First-principles data

We ran transition-state theory on r2SCAN+rVV10 on the reaction C4H12NSi* + H2 → C4H13NSi + H* at a full inhibitor layer of bis(dimethylamino)dimethylsilane (bound by SiMe2(NMe2)2 → SiC4H12N* + C2H6N*; 1.1 per nm²) on bare TiN(100) slab (at a gas pressure of 10 Pa, in a 1.78 nm² simulation cell) (remark: this method missed its lab check on layers' densities and losses; its electronic state is in doubt; other bonds change too) and found that its log10 of the net rate per site in s⁻¹, ignoring competing reactions (150 °C) is -25.6, its log10 of the net rate per site in s⁻¹, ignoring competing reactions (250 °C) is -20.1, its log10 of the net rate per site in s⁻¹, ignoring competing reactions (350 °C) is -16.4 and its log10 of the net rate per site in s⁻¹, ignoring competing reactions (450 °C) is -13.7.

We ran transition-state theory on HSE06-D3(BJ)//r2SCAN+rVV10 on the reaction Ru(PhEt)(Et-chd) → Ru(PhEt)* + Et-chd (Ru(PhEt)(Et-chd) = (1-ethyl-1,4-cyclohexadiene)(ethylbenzene)ruthenium) on amorphous TiO2 with 4.1 OH per nm² (1.46 nm² cell, gas at 10 Pa) (remark: r2SCAN+rVV10 missed its lab check on sticking probabilities; a higher saddle may lie on the way; a lower path may exist; an upper limit; crowded by its periodic images; its electronic state is in doubt; may be too low, as electrons probably enter the slab's coarsely sampled conduction band; one patch of a glass that a learned potential made) and found that its log10 of the net rate per site in s⁻¹, ignoring competing reactions (150 °C) is -5.5, its log10 of the net rate per site in s⁻¹, ignoring competing reactions (250 °C) is -2.1, its log10 of the net rate per site in s⁻¹, ignoring competing reactions (350 °C) is -1.5 and its log10 of the net rate per site in s⁻¹, ignoring competing reactions (450 °C) is -1.5.

We ran transition-state theory on r2SCAN+rVV10 on the reaction O-H* + MoCl5 → O-MoCl4* + HCl at a full inhibitor layer of butylsilane (bound by SiH3(nBu) + H* → SiC4H11* + H2; 2.7 per nm²) on amorphous Al2O3 with 7.2 OH/nm² (at a gas pressure of 10 Pa, in a 1.11 nm² simulation cell) (remark: not checked against measurements; an unconfirmed saddle; one patch of a glass that a learned potential made; the separated products may be too high; the slab has a lower form; with estimated vibrations) and found that its log10 of the net rate per site in s⁻¹, ignoring competing reactions (250 °C) is -5.1, its log10 of the net rate per site in s⁻¹, ignoring competing reactions (400 °C) is -4.5 and its log10 of the net rate per site in s⁻¹, ignoring competing reactions (550 °C) is -4.1.

When the reaction RuO4 → RuO3* + O* at a full inhibitor layer of pivalic acid (bound by tBuCOOH → C5H9O2* + ½ H2; 3.8 per nm²) on bare Ru(0001) (1.57 nm² cell, gas at 10 Pa) is calculated with transition-state theory on rev-vdW-DF2//r2SCAN+rVV10 (remark: not checked against measurements; from a constrained structure, not a true saddle; its electronic state is in doubt; the inhibitors move aside, over an unknown barrier; with estimated vibrations), the log10 of the net rate per site in s⁻¹, ignoring competing reactions (150 °C) is 4.3, the log10 of the net rate per site in s⁻¹, ignoring competing reactions (250 °C) is 4.3 and the log10 of the net rate per site in s⁻¹, ignoring competing reactions (350 °C) is 4.2.

We ran transition-state theory on optB88-vdW//r2SCAN+rVV10 on the reaction Mo(CO)6 → Mo(CO)5* + CO on amorphous SiO2 with a methylated surface, used as a model of SiOCH, having 2.8 Si-CH3 and 1.4 OH per square nanometer (at a gas pressure of 10 Pa, in a 1.45 nm² simulation cell) (remark: r2SCAN+rVV10 missed its lab check on sticking probabilities; one patch of a glass that a learned potential made; the slab may have a lower form) and found that its log10 of the net rate per site in s⁻¹, ignoring competing reactions (150 °C) is -6.8, its log10 of the net rate per site in s⁻¹, ignoring competing reactions (250 °C) is -5.4, its log10 of the net rate per site in s⁻¹, ignoring competing reactions (350 °C) is -4.4 and its log10 of the net rate per site in s⁻¹, ignoring competing reactions (450 °C) is -3.7.

We ran transition-state theory on optB88-vdW//r2SCAN+rVV10 on the reaction Hf(NEtMe)4 → Hf(NEtMe)3* + NEtMe* (Hf(NEtMe)4 = tetrakis(ethylmethylamido)hafnium) at a full inhibitor layer of 3-hexyne (bound by hexyne → C6H9* + ½ H2; 3.4 per nm²), less one molecule per cell, on bare W(110) (1.48 nm² cell, gas at 10 Pa) (remark: not checked against measurements; from a constrained structure, not a true saddle; the final products' energy is unknown; with estimated vibrations) and found that its log10 of the net rate per site in s⁻¹, ignoring competing reactions (150 °C) is -55.5, its log10 of the net rate per site in s⁻¹, ignoring competing reactions (250 °C) is -46.2 and its log10 of the net rate per site in s⁻¹, ignoring competing reactions (350 °C) is -39.9.

When the reaction Hf(NMe2)4 → C8H23HfN4* + H* (by C-H scission; Hf(NMe2)4 = tetrakis(dimethylamido)hafnium) at a full inhibitor layer of 3-hexyne (bound by hexyne → C6H9* + ½ H2; 3.4 per nm²), less one molecule per cell, on pristine Co(0001) (at a gas pressure of 10 Pa, in a 1.47 nm² simulation cell) is calculated with transition-state theory on r2SCAN+rVV10 (remark: not checked against measurements; assumes that the H is carried off; with estimated vibrations), the log10 of the net rate per site in s⁻¹, ignoring competing reactions (150 °C) is -8.1, the log10 of the net rate per site in s⁻¹, ignoring competing reactions (250 °C) is -7.6 and the log10 of the net rate per site in s⁻¹, ignoring competing reactions (350 °C) is -7.2.

We ran transition-state theory on rev-vdW-DF2//r2SCAN+rVV10 on the reaction [C2H3O2]* + MoCl5 → Cl* + [C2H3O2]MoCl4* at a full inhibitor layer of acetic acid (bound by AcOH → C2H3O2* + ½ H2; 6.7 per nm²) on bare Cu(111) (1.48 nm² cell, gas at 10 Pa) (remark: not checked against measurements; a higher saddle may lie on the way; an unconfirmed saddle; the adsorbed precursor is ionized, so this holds only at about one per cell; the product can fall back, so it assumes a further step that takes 1 s; with estimated vibrations) and found that its log10 of the net rate per site in s⁻¹, ignoring competing reactions (250 °C) is -9.0, its log10 of the net rate per site in s⁻¹, ignoring competing reactions (400 °C) is -10.0 and its log10 of the net rate per site in s⁻¹, ignoring competing reactions (550 °C) is -10.6.

When the reaction Ge2H6 → GeH2(GeH3)* + H* (opening one of the surface's Si-Si bonds) on Si(100)-(2×1):H with one H per dimer atom (at a gas pressure of 10 Pa, in a 1.18 nm² simulation cell) is calculated with transition-state theory on HSE06-D3(BJ)//r2SCAN+rVV10 (remark: r2SCAN+rVV10 missed its lab check on sticking probabilities), the log10 of the net rate per site in s⁻¹, ignoring competing reactions (150 °C) is -19.5, the log10 of the net rate per site in s⁻¹, ignoring competing reactions (250 °C) is -15.6, the log10 of the net rate per site in s⁻¹, ignoring competing reactions (350 °C) is -12.9 and the log10 of the net rate per site in s⁻¹, ignoring competing reactions (450 °C) is -10.9.

When the reaction O-H* + MoO2(acac)2 → O-MoO2(acac)* + Hacac (MoO2(acac)2 = bis(acetylacetonato)dioxomolybdenum) on amorphous Ta2O5 with 4.7 OH/nm² (at a gas pressure of 10 Pa, in a 1.27 nm² simulation cell) is calculated with transition-state theory on ωB97M-V//r2SCAN+rVV10 (remark: r2SCAN+rVV10 missed its lab check on sticking probabilities; a higher saddle may lie on the way; a lower path may exist; one patch of a glass that a learned potential made; the slab has a lower form), the log10 of the net rate per site in s⁻¹, ignoring competing reactions (150 °C) is 4.2, the log10 of the net rate per site in s⁻¹, ignoring competing reactions (250 °C) is 4.1, the log10 of the net rate per site in s⁻¹, ignoring competing reactions (350 °C) is 4.1 and the log10 of the net rate per site in s⁻¹, ignoring competing reactions (450 °C) is 4.0.

When the reaction N-H* + Mo(MeCp)(CO)2(NO) → N-Mo(CO)2(NO)* + MeCpH (Mo(MeCp)(CO)2(NO) = dicarbonyl(methylcyclopentadienyl)(nitrosyl)molybdenum) on amorphous Si3N4 with 4.3 NH2 and 4.3 NH per nm² (1.16 nm² cell, gas at 10 Pa) is calculated with transition-state theory on ωB97M-V//r2SCAN+rVV10 (remark: r2SCAN+rVV10 missed its lab check on sticking probabilities; its edge-sharing tetrahedra may be unusually reactive; one patch of a glass that a learned potential made; the slab has a lower form; with estimated vibrations), the log10 of the net rate per site in s⁻¹, ignoring competing reactions (150 °C) is -11.9, the log10 of the net rate per site in s⁻¹, ignoring competing reactions (250 °C) is -10.1, the log10 of the net rate per site in s⁻¹, ignoring competing reactions (350 °C) is -8.8 and the log10 of the net rate per site in s⁻¹, ignoring competing reactions (450 °C) is -7.9.

When the reaction [C2H3O2]* + HfCp2Me2 → Me* + [C2H3O2]Hf(C5H5)2Me* (HfCp2Me2 = bis(cyclopentadienyl)dimethylhafnium) at a full inhibitor layer of acetic acid (bound by AcOH + OH* → C2H3O2* + H2O; 6.7 per nm²), less one molecule per cell, on amorphous HfO2 with 6.7 OH/nm² (at a gas pressure of 10 Pa, in a 1.19 nm² simulation cell) is calculated with transition-state theory on optB88-vdW//r2SCAN+rVV10 (remark: not checked against measurements; an unconfirmed saddle; one patch of a glass that a learned potential made; the product can fall back, so it assumes a further step that takes 1 s; with estimated vibrations), the log10 of the net rate per site in s⁻¹, ignoring competing reactions (150 °C) is -20.3, the log10 of the net rate per site in s⁻¹, ignoring competing reactions (250 °C) is -19.4 and the log10 of the net rate per site in s⁻¹, ignoring competing reactions (350 °C) is -18.7.

We ran transition-state theory on r2SCAN+rVV10 on the reaction SiMe3Cl → SiMe3* + Cl* (SiMe3Cl = chlorotrimethylsilane) on bare Mo(110) (1.12 nm² cell, gas at 10 Pa) (remark: this method missed its lab check on sticking probabilities) and found that its log10 of the net rate per site in s⁻¹, ignoring competing reactions (150 °C) is 4.3, its log10 of the net rate per site in s⁻¹, ignoring competing reactions (250 °C) is 3.8, its log10 of the net rate per site in s⁻¹, ignoring competing reactions (350 °C) is 3.4 and its log10 of the net rate per site in s⁻¹, ignoring competing reactions (450 °C) is 3.0.

We ran transition-state theory on rev-vdW-DF2//r2SCAN+rVV10 on the reaction OH* + aniline → NHPh* + H2O on (0001) facet of hexagonal La2O3 bearing 10.0 hydroxyl (OH) groups per square nanometer (at a gas pressure of 10 Pa, in a 1.20 nm² simulation cell) (remark: this method missed its lab check on sticking probabilities; includes a rearrangement of the surface; the slab has a lower form; the surface has many forms, and lower ones may exist) and found that its log10 of the net rate per site in s⁻¹, ignoring competing reactions (150 °C) is -4.8, its log10 of the net rate per site in s⁻¹, ignoring competing reactions (250 °C) is -3.3, its log10 of the net rate per site in s⁻¹, ignoring competing reactions (350 °C) is -2.3 and its log10 of the net rate per site in s⁻¹, ignoring competing reactions (450 °C) is -1.6.

We ran transition-state theory on r2SCAN+rVV10 on the reaction O-H* + MoCl5 → O-MoCl4* + HCl at a full inhibitor layer of ethanol (bound by EtOH + OH* → C2H5O* + H2O; 3.4 per nm²), less one molecule per cell, on amorphous MoO3 slab with a surface OH density of 4.1 per nm², modeling the native oxide on molybdenum (at a gas pressure of 10 Pa, in a 1.46 nm² simulation cell) (remark: not checked against measurements; a structure isn't fully relaxed; from a constrained structure, not a true saddle; its electronic state is in doubt; one patch of a glass that a learned potential made; the separated products may be too high; the top may be a constrained point on the way into the layer; with estimated vibrations) and found that its log10 of the net rate per site in s⁻¹, ignoring competing reactions (250 °C) is 4.1, its log10 of the net rate per site in s⁻¹, ignoring competing reactions (400 °C) is 4.0 and its log10 of the net rate per site in s⁻¹, ignoring competing reactions (550 °C) is 3.7.